Relaxed structures from a DFT study of the gas-phase ligand exchange Pt(CH2CHCH2)2 + GeH4 → PtH(CH2CHCH2) + GeH3CH2CHCH2

They can include metastable forms and fragments. Learned potentials proposed many of the starting structures.

The products' complex (6 C, 1 Ge, 14 H and 1 Pt atoms, singlet), relaxed in ωB97X-D3(BJ):
22
pbc="F F F"
Pt 0.858 0.376 -0.115
C -0.749 0.858 -1.445
H -1.377 -0.019 -1.627
H -0.349 1.343 -2.342
C -0.894 1.599 -0.255
H -0.589 2.651 -0.282
C -1.932 1.261 0.798
H -2.933 1.571 0.451
H -1.724 1.828 1.719
C 1.312 -1.419 -1.377
H 1.234 -1.396 -2.467
H 0.692 -2.164 -0.867
C 2.473 -0.919 -0.763
H 3.221 -0.41 -1.382
C 2.507 -0.733 0.654
H 3.367 -0.213 1.082
H 2.054 -1.491 1.305
Ge -2.003 -0.625 1.32
H -2.04 -1.562 0.1
H -0.806 -0.997 2.205
H 0.976 1.322 1.167
H -3.3 -0.86 2.124

An intermediate (6 C, 1 Ge, 14 H and 1 Pt atoms, singlet), relaxed in ωB97X-D3(BJ):
22
pbc="F F F"
Pt 0.091 0.305 -0.099
C 0.431 1.368 1.966
H 0.546 2.403 1.638
H 1.176 0.998 2.675
C -0.804 0.718 1.869
H -0.956 -0.205 2.44
C -1.731 1.021 0.81
H -1.878 2.064 0.515
H -2.628 0.4 0.737
C 1.954 -0.592 -0.746
H 2.887 -0.061 -0.537
H 1.85 -0.93 -1.782
C 1.394 -1.384 0.31
H 1.841 -1.309 1.308
C 0.119 -1.967 0.182
H -0.336 -2.428 1.064
H -0.225 -2.346 -0.783
Ge -0.84 0.099 -2.31
H 0.112 0.645 -3.395
H -2.186 0.836 -2.478
H -1.092 -1.385 -2.68
H 0.275 1.751 -0.705
